First-principles data

Task: estimate the r2SCAN meta-GGA result for Mg2Rh5SnSi2 (#127).
Answer: volume-normalised absorption cross-section of a small spherical particle in water over 400–700 nm 19 μm²/μm³ and volume-normalised absorption cross-section of a small spherical particle in water over 700–1350 nm 5.3 μm²/μm³